First-principles data

* Ta2Ag intermetallic (No. 164): EAM (force field) (remark: doubtful: it relaxed to a cell whose proportions differ from the given one's by over 8%) average volume per atom 18.2 A^3/atom
* HfWTiC3 (P3m1): PBEsol heat of formation -0.65 eV per atom